Computed values

IrCo4Al5 (P4/mmm), (110) surface plane, 4.1 Å thick film by HSE -> mean density of states in a window of roughly ±0.2 eV centred on EF 0.475 states/eV per atom
SbSe2 (P-3m1), 2D sheet, layer count 3 by r2SCAN+D3(BJ) -> mean density of states in a window of roughly ±0.2 eV centred on EF 0.548 states/eV per atom
Gd2Au2Sn (P4/mbm) by LDA+U -> mean density of states in a window of roughly ±0.2 eV centred on EF 0.479 states/eV per atom, spin polarization near EF 3.83 %, largest single-site spin moment (m_max) 6.939 μB
Ti2MoAl (P4/mmm), (110) surface plane, 13.7 Å thick film by HSE -> mean density of states in a window of roughly ±0.2 eV centred on EF 0.651 states/eV per atom
Au2AgSn4 (R-3m) by GGA-PBEsol -> mean density of states in a window of roughly ±0.2 eV centred on EF 0.400 states/eV per atom
Th2Pd2In (P4/mbm), (100) surface, 11.7 Å film by r²SCAN -> mean density of states in a window of roughly ±0.2 eV centred on EF 0.817 states/eV per atom
LaIrPtSi2 (P4/nmm), (100) surface plane, 8.4 Å thick film by WC -> mean density of states in a window of roughly ±0.2 eV centred on EF 0.611 states/eV per atom
Ta3Mo (P21/m), (010) surface plane, 6.9 Å thick film by GGA-PBEsol -> mean density of states in a window of roughly ±0.2 eV centred on EF 1.021 states/eV per atom
BaYZn2Ge2, slab cut parallel to the (11-20) plane, ~8 Å thick, indexed on the ordered crystal's axes by BEEF-vdW -> mean density of states in a window of roughly ±0.2 eV centred on EF 0.690 states/eV per atom
Pd4Ni2Ge2Si (Amm2), (010) surface, 5.4 Å film by HISS -> mean density of states in a window of roughly ±0.2 eV centred on EF 0.243 states/eV per atom
VCo2NiSi5 (P3m1), (11-20) surface plane, 3.8 Å thick film by r²SCAN -> mean density of states in a window of roughly ±0.2 eV centred on EF 0.600 states/eV per atom
Li2NbF6 (P-31m), (10-11) surface plane, 12.5 Å thick film by DFT-LDA -> mean density of states in a window of roughly ±0.2 eV centred on EF 1.260 states/eV per atom